Relaxed structures from a DFT study of Hf on Ru's site at the coherent twin boundary on (10-11) in Ru (P63/mmc)

They can include metastable forms and reference structures, such as a clean host or a free molecule. Learned potentials proposed many of the starting structures, and made any amorphous part.

A guest at one site (HfRu251), relaxed in r2SCAN:
252
Lattice="0 -9.7272 0 9.465 4.8636 0 0 0 37.0777" pbc="T T T"
Ru 0.011 -4.662 0.807
Ru 5.398 -4.662 0.807
Ru 8.107 -4.657 0.798
Ru 2.704 -4.58 0.8
Ru 1.321 0.166 0.792
Ru 4.087 0.166 0.792
Ru 6.767 0.207 0.798
Hf 2.704 -7.263 1.145
Ru 6.754 -2.41 1.148
Ru 9.412 -2.4 1.137
Ru 5.461 2.464 1.137
Ru 8.12 2.453 1.148
Ru 1.335 -2.406 1.153
Ru 4.073 -2.406 1.153
Ru 2.704 -0.897 2.848
Ru 6.767 -5.762 2.86
Ru 1.323 -5.733 2.901
Ru 4.085 -5.733 2.901
Ru 0.003 -0.917 2.858
Ru 5.406 -0.917 2.858
Ru 8.107 -0.898 2.86
Ru 2.704 -3.538 3.2
Ru 5.415 -3.511 3.209
Ru 8.119 -3.524 3.203
Ru 6.754 1.339 3.203
Ru 9.458 1.352 3.209
Ru 1.333 -8.411 3.25
Ru 4.075 1.316 3.25
Ru -0.001 -6.9 4.937
Ru 2.704 -6.902 4.92
Ru 5.409 -6.9 4.937
Ru 1.351 -2.038 4.932
Ru 4.058 -2.038 4.932
Ru 6.768 -2.038 4.935
Ru 8.105 2.825 4.935
Ru 2.704 0.198 5.243
Ru 6.758 -4.656 5.255
Ru 9.456 -4.657 5.252
Ru 1.355 -4.645 5.27
Ru 4.054 -4.645 5.27
Ru 5.418 0.207 5.252
Ru 8.116 0.207 5.255
Ru 1.352 -8.029 6.951
Ru 2.704 -3.168 6.95
Ru 5.41 -3.164 6.952
Ru 8.107 -3.167 6.955
Ru 4.057 1.698 6.951
Ru 6.766 1.697 6.955
Ru 9.464 1.7 6.952
Ru 2.704 -5.751 7.338
Ru 5.411 -5.743 7.344
Ru 1.351 -0.878 7.348
Ru 4.057 -0.878 7.348
Ru 6.759 -0.877 7.341
Ru 9.463 -0.88 7.344
Ru 8.114 3.987 7.341
Ru 0.001 -9.178 9.227
Ru 1.353 -6.94 9.227
Ru 4.056 -6.94 9.227
Ru 1.353 -4.316 9.228
Ru 4.056 -4.316 9.228
Ru 6.762 -4.315 9.227
Ru -0.001 -2.075 9.226
Ru 2.704 -2.075 9.226
Ru 5.409 -2.075 9.226
Ru 8.113 -2.076 9.229
Ru 2.704 0.547 9.225
Ru 5.408 0.549 9.227
Ru 8.112 0.549 9.227
Ru 6.761 2.787 9.229
Ru 0 -5.747 11.112
Ru 2.704 -5.745 11.11
Ru 5.408 -5.747 11.112
Ru 1.352 -0.883 11.113
Ru 4.056 -0.883 11.113
Ru 6.761 -0.882 11.112
Ru 8.112 3.981 11.112
Ru 1.352 -8.032 11.503
Ru 0 -3.168 11.501
Ru 2.704 -3.168 11.501
Ru 5.408 -3.168 11.501
Ru 8.113 -3.168 11.502
Ru 4.057 1.695 11.503
Ru 6.76 1.695 11.502
Ru 0 -9.522 13.199
Ru 1.352 -4.659 13.2
Ru 4.056 -4.659 13.2
Ru 6.761 -4.659 13.199
Ru 2.704 0.205 13.198
Ru 5.408 0.205 13.199
Ru 8.113 0.205 13.199
Ru 0 -6.905 13.52
Ru 2.704 -6.905 13.52
Ru 5.408 -6.905 13.52
Ru 1.352 -2.042 13.52
Ru 4.056 -2.042 13.52
Ru 6.761 -2.042 13.52
Ru 8.113 2.822 13.52
Ru 1.352 -8.392 15.239
Ru 0 -3.528 15.239
Ru 2.704 -3.528 15.239
Ru 5.408 -3.528 15.239
Ru 8.113 -3.528 15.239
Ru 4.056 1.335 15.239
Ru 6.761 1.335 15.239
Ru 1.352 -5.77 15.585
Ru 4.057 -5.77 15.585
Ru 6.761 -5.77 15.585
Ru 0 -0.907 15.585
Ru 2.704 -0.907 15.585
Ru 5.408 -0.907 15.585
Ru 8.113 -0.907 15.585
Ru 0 -7.266 17.29
Ru 2.704 -7.266 17.29
Ru 1.352 -2.402 17.291
Ru 4.056 -2.402 17.291
Ru 6.761 -2.402 17.29
Ru 5.408 2.461 17.29
Ru 8.113 2.461 17.29
Ru 0 -4.647 17.631
Ru 2.704 -4.647 17.632
Ru 5.409 -4.647 17.631
Ru 8.113 -4.647 17.632
Ru 1.352 0.217 17.632
Ru 4.056 0.217 17.632
Ru 6.761 0.217 17.632
Ru 1.352 -6.138 19.343
Ru 4.057 -6.138 19.343
Ru 6.761 -6.138 19.343
Ru 0 -1.274 19.343
Ru 2.704 -1.274 19.343
Ru 5.408 -1.274 19.343
Ru 8.113 -1.274 19.343
Ru 0 -8.382 19.684
Ru 1.352 -3.519 19.684
Ru 4.056 -3.519 19.684
Ru 6.761 -3.519 19.684
Ru 2.704 1.345 19.684
Ru 5.409 1.345 19.684
Ru 8.113 1.345 19.684
Ru 0 -5.014 21.389
Ru 2.704 -5.014 21.389
Ru 5.409 -5.014 21.389
Ru 8.113 -5.014 21.389
Ru 1.352 -0.151 21.389
Ru 4.056 -0.151 21.389
Ru 6.761 -0.15 21.389
Ru 1.352 -7.256 21.736
Ru 4.056 -7.256 21.736
Ru 0 -2.393 21.736
Ru 2.704 -2.392 21.735
Ru 5.409 -2.393 21.736
Ru 8.113 -2.393 21.735
Ru 6.761 2.471 21.735
Ru 0 -8.743 23.454
Ru 1.352 -3.879 23.454
Ru 4.056 -3.879 23.454
Ru 6.761 -3.879 23.455
Ru 2.704 0.985 23.455
Ru 5.409 0.984 23.454
Ru 8.113 0.985 23.455
Ru 0 -6.126 23.775
Ru 2.704 -6.126 23.775
Ru 5.409 -6.126 23.775
Ru 1.352 -1.262 23.775
Ru 4.056 -1.262 23.775
Ru 6.761 -1.262 23.775
Ru 8.113 3.602 23.775
Ru 1.352 -7.616 25.473
Ru 4.056 -7.616 25.473
Ru 0 -2.753 25.473
Ru 2.704 -2.751 25.473
Ru 5.409 -2.753 25.473
Ru 8.113 -2.752 25.472
Ru 6.761 2.111 25.472
Ru 1.353 -5.038 25.863
Ru 4.056 -5.038 25.863
Ru 6.761 -5.038 25.862
Ru 0 -0.175 25.863
Ru 2.704 -0.175 25.863
Ru 5.409 -0.175 25.863
Ru 8.113 -0.175 25.862
Ru 1.352 -8.709 27.747
Ru 2.704 -6.468 27.745
Ru 5.41 -6.469 27.749
Ru 0 -3.845 27.748
Ru 2.704 -3.846 27.746
Ru 5.408 -3.845 27.748
Ru 8.112 -3.845 27.746
Ru 1.353 -1.605 27.747
Ru 4.056 -1.605 27.747
Ru 6.761 -1.605 27.746
Ru 9.463 -1.606 27.749
Ru 4.057 1.018 27.747
Ru 6.762 1.018 27.746
Ru 8.113 3.259 27.746
Ru 1.352 -5.041 29.631
Ru 4.056 -5.041 29.631
Ru 6.761 -5.04 29.632
Ru 0 -0.174 29.633
Ru 2.704 -0.177 29.631
Ru 5.409 -0.174 29.633
Ru 8.112 -0.176 29.632
Ru 1.352 -7.619 30.024
Ru 4.056 -7.619 30.024
Ru 0 -2.755 30.024
Ru 2.704 -2.756 30.021
Ru 5.409 -2.755 30.024
Ru 8.114 -2.752 30.019
Ru 6.76 2.112 30.019
Ru 2.704 -6.129 31.723
Ru 5.41 -6.127 31.716
Ru 1.352 -1.265 31.716
Ru 4.056 -1.265 31.716
Ru 6.764 -1.267 31.722
Ru 9.464 -1.263 31.716
Ru 8.11 3.597 31.722
Ru 1.35 -3.881 32.037
Ru 4.059 -3.881 32.037
Ru 6.758 -3.882 32.044
Ru 9.461 -3.882 32.039
Ru 2.704 0.983 32.041
Ru 5.413 0.982 32.039
Ru 8.116 0.982 32.044
Ru 1.348 -7.266 33.754
Ru 4.06 -7.266 33.754
Ru 2.704 -2.396 33.764
Ru 5.41 -2.391 33.761
Ru 8.111 -2.395 33.763
Ru 6.762 2.469 33.763
Ru 9.464 2.472 33.761
Ru 0.001 -5.014 34.102
Ru 2.704 -5.01 34.119
Ru 5.407 -5.014 34.102
Ru 8.117 -5.013 34.109
Ru 1.339 -0.167 34.099
Ru 4.07 -0.167 34.099
Ru 6.756 -0.15 34.109
Ru 0.009 -8.386 35.827
Ru 1.347 -3.514 35.822
Ru 4.061 -3.514 35.822
Ru 6.763 -3.526 35.819
Ru 2.704 1.313 35.764
Ru 5.4 1.341 35.827
Ru 8.11 1.338 35.819
Ru 1.32 -6.123 36.124
Ru 4.088 -6.123 36.124
Ru 5.416 -1.284 36.143
Ru 9.457 3.58 36.143
Ru 6.755 -6.145 36.16
Ru 2.704 -1.264 36.171
Ru 8.119 -1.281 36.16

A guest at one site (HfRu251), relaxed in r2SCAN:
252
Lattice="0 -9.7272 0 9.465 4.8636 0 0 0 37.0777" pbc="T T T"
Ru 8.061 -4.65 0.812
Ru 2.721 -4.644 0.797
Ru 5.401 -4.639 0.802
Hf 1.352 0.215 0.803
Ru 4.108 0.214 0.812
Ru 6.768 0.225 0.802
Ru 9.448 0.219 0.797
Ru 1.352 -2.468 1.149
Ru 4.045 -2.388 1.142
Ru 8.124 2.476 1.142
Ru 2.735 -7.216 1.158
Ru 6.756 -2.393 1.151
Ru 9.434 -2.352 1.158
Ru 5.413 2.471 1.151
Ru 1.352 -5.781 2.848
Ru 4.063 -5.762 2.878
Ru 6.765 -5.764 2.86
Ru 2.737 -0.923 2.898
Ru 5.404 -0.901 2.86
Ru 8.106 -0.898 2.878
Ru 9.432 3.941 2.898
Ru 2.709 -3.534 3.204
Ru 5.411 -3.522 3.207
Ru 8.122 -3.526 3.199
Ru 4.047 1.337 3.199
Ru 6.758 1.342 3.207
Ru 9.46 1.33 3.204
Ru 1.352 -8.361 3.261
Ru 2.718 -6.89 4.942
Ru 5.403 -6.906 4.93
Ru 1.352 -2.046 4.921
Ru 4.054 -2.043 4.937
Ru 6.766 -2.043 4.93
Ru 9.451 -2.027 4.942
Ru 8.115 2.821 4.937
Ru 1.352 -4.658 5.249
Ru 4.058 -4.661 5.253
Ru 6.759 -4.658 5.251
Ru 9.462 -4.65 5.26
Ru 2.708 0.214 5.26
Ru 5.41 0.206 5.251
Ru 8.111 0.203 5.253
Ru 5.406 -3.165 6.947
Ru 6.763 1.699 6.947
Ru 1.352 -8.029 6.952
Ru 2.706 -3.167 6.956
Ru 8.108 -3.167 6.954
Ru 4.061 1.696 6.954
Ru 9.463 1.696 6.956
Ru 0 -5.742 7.346
Ru 2.704 -5.742 7.346
Ru 5.411 -5.741 7.34
Ru 1.352 -0.879 7.34
Ru 4.058 -0.883 7.345
Ru 6.759 -0.878 7.34
Ru 8.111 3.98 7.345
Ru 0 -9.178 9.226
Ru 1.352 -6.938 9.227
Ru 4.057 -6.939 9.226
Ru 1.352 -4.314 9.232
Ru 4.056 -4.314 9.224
Ru 6.762 -4.317 9.232
Ru 0.001 -2.074 9.228
Ru 2.703 -2.074 9.228
Ru 5.411 -2.076 9.226
Ru 8.112 -2.075 9.226
Ru 2.704 0.549 9.226
Ru 5.407 0.547 9.232
Ru 8.113 0.55 9.224
Ru 6.758 2.787 9.226
Ru 0 -5.746 11.113
Ru 2.705 -5.746 11.113
Ru 5.409 -5.747 11.113
Ru 1.352 -0.883 11.112
Ru 4.057 -0.882 11.11
Ru 6.761 -0.884 11.113
Ru 8.112 3.982 11.11
Ru 1.352 -8.032 11.502
Ru 0 -3.167 11.502
Ru 2.704 -3.167 11.502
Ru 5.408 -3.169 11.501
Ru 8.113 -3.168 11.502
Ru 4.056 1.696 11.502
Ru 6.761 1.694 11.501
Ru 0 -9.522 13.199
Ru 1.352 -4.658 13.199
Ru 4.056 -4.659 13.199
Ru 6.76 -4.659 13.199
Ru 2.705 0.205 13.199
Ru 5.409 0.205 13.199
Ru 8.113 0.205 13.199
Ru 0 -6.905 13.52
Ru 2.704 -6.905 13.52
Ru 5.409 -6.905 13.52
Ru 1.352 -2.041 13.52
Ru 4.057 -2.041 13.52
Ru 6.761 -2.042 13.52
Ru 8.113 2.822 13.52
Ru 1.352 -8.392 15.239
Ru 0 -3.528 15.239
Ru 2.704 -3.528 15.239
Ru 5.409 -3.528 15.239
Ru 8.113 -3.528 15.238
Ru 4.056 1.336 15.238
Ru 6.761 1.335 15.239
Ru 1.352 -5.77 15.585
Ru 4.056 -5.77 15.585
Ru 6.761 -5.77 15.585
Ru 0 -0.906 15.585
Ru 2.704 -0.906 15.585
Ru 5.409 -0.907 15.585
Ru 8.113 -0.907 15.585
Ru 0 -7.266 17.29
Ru 2.704 -7.266 17.29
Ru 1.352 -2.402 17.29
Ru 4.056 -2.402 17.29
Ru 6.761 -2.402 17.29
Ru 5.409 2.461 17.29
Ru 8.113 2.462 17.29
Ru 0 -4.647 17.631
Ru 2.704 -4.647 17.631
Ru 5.408 -4.647 17.631
Ru 8.113 -4.647 17.631
Ru 1.352 0.217 17.631
Ru 4.056 0.217 17.631
Ru 6.761 0.217 17.631
Ru 1.352 -6.138 19.343
Ru 4.056 -6.138 19.343
Ru 6.761 -6.138 19.343
Ru 0 -1.274 19.343
Ru 2.704 -1.274 19.343
Ru 5.408 -1.274 19.343
Ru 8.113 -1.274 19.343
Ru 0 -8.382 19.684
Ru 1.352 -3.519 19.684
Ru 4.056 -3.519 19.684
Ru 6.761 -3.518 19.684
Ru 2.704 1.345 19.684
Ru 5.409 1.345 19.684
Ru 8.113 1.345 19.684
Ru 0 -5.014 21.389
Ru 2.704 -5.014 21.389
Ru 5.409 -5.014 21.389
Ru 8.113 -5.014 21.389
Ru 1.352 -0.151 21.389
Ru 4.056 -0.15 21.389
Ru 6.761 -0.151 21.389
Ru 1.352 -7.256 21.736
Ru 4.056 -7.256 21.735
Ru 0 -2.393 21.735
Ru 2.704 -2.393 21.735
Ru 5.409 -2.393 21.735
Ru 8.113 -2.393 21.735
Ru 6.761 2.471 21.735
Ru 0 -8.743 23.454
Ru 1.352 -3.879 23.455
Ru 4.056 -3.879 23.454
Ru 6.761 -3.879 23.454
Ru 2.704 0.984 23.454
Ru 5.409 0.984 23.454
Ru 8.113 0.984 23.454
Ru 0 -6.126 23.775
Ru 2.704 -6.126 23.775
Ru 5.409 -6.125 23.775
Ru 1.352 -1.262 23.775
Ru 4.056 -1.262 23.775
Ru 6.761 -1.262 23.775
Ru 8.113 3.601 23.775
Ru 1.352 -7.616 25.473
Ru 4.057 -7.617 25.473
Ru 0 -2.753 25.473
Ru 2.704 -2.753 25.473
Ru 5.408 -2.752 25.472
Ru 8.113 -2.753 25.473
Ru 6.761 2.111 25.472
Ru 1.352 -5.038 25.863
Ru 4.056 -5.038 25.862
Ru 6.76 -5.039 25.862
Ru 0 -0.175 25.862
Ru 2.704 -0.175 25.862
Ru 5.409 -0.175 25.862
Ru 8.113 -0.175 25.862
Ru 1.352 -8.709 27.747
Ru -0.001 -6.469 27.747
Ru 2.705 -6.469 27.747
Ru 5.409 -6.469 27.746
Ru 0 -3.845 27.747
Ru 2.704 -3.845 27.747
Ru 5.408 -3.845 27.747
Ru 8.113 -3.846 27.748
Ru 1.352 -1.605 27.748
Ru 4.055 -1.606 27.745
Ru 6.76 -1.605 27.746
Ru 4.057 1.018 27.748
Ru 6.761 1.018 27.747
Ru 8.114 3.258 27.745
Ru 1.352 -5.041 29.632
Ru 4.056 -5.041 29.633
Ru 6.762 -5.04 29.629
Ru 0 -0.176 29.632
Ru 2.704 -0.176 29.632
Ru 5.407 -0.176 29.629
Ru 8.113 -0.178 29.633
Ru 1.352 -7.617 30.023
Ru 4.055 -7.62 30.023
Ru 0 -2.754 30.022
Ru 2.704 -2.754 30.022
Ru 5.411 -2.756 30.021
Ru 8.114 -2.757 30.023
Ru 6.759 2.108 30.021
Ru 0 -6.129 31.715
Ru 2.705 -6.129 31.715
Ru 5.407 -6.132 31.721
Ru 1.352 -1.262 31.724
Ru 4.059 -1.267 31.718
Ru 6.763 -1.268 31.721
Ru 8.111 3.597 31.718
Ru 0 -8.748 32.041
Ru 1.352 -3.881 32.041
Ru 4.057 -3.885 32.039
Ru 6.756 -3.884 32.038
Ru 2.705 0.98 32.041
Ru 5.413 0.98 32.038
Ru 8.112 0.978 32.039
Ru 0.003 -2.406 33.743
Ru 2.702 -2.406 33.743
Ru 1.352 -7.252 33.772
Ru 4.064 -7.261 33.762
Ru 5.405 -2.398 33.759
Ru 8.106 -2.397 33.762
Ru 6.764 2.466 33.759
Ru -0.001 -5.018 34.109
Ru 2.705 -5.018 34.109
Ru 5.416 -5.019 34.105
Ru 8.112 -5.022 34.102
Ru 1.352 -0.157 34.12
Ru 4.057 -0.158 34.102
Ru 6.754 -0.155 34.105
Ru 1.352 -3.513 35.828
Ru 4.063 -3.536 35.818
Ru 6.768 -3.524 35.823
Ru 9.445 -3.501 35.775
Ru 5.401 1.34 35.823
Ru 8.106 1.327 35.818
Ru 2.725 1.363 35.775
Ru 2.733 -1.315 36.121
Ru 9.436 3.549 36.121
Ru 1.352 -6.148 36.173
Ru 4.053 -6.128 36.163
Ru 6.755 -6.148 36.161
Ru 5.415 -1.284 36.161
Ru 8.116 -1.264 36.163
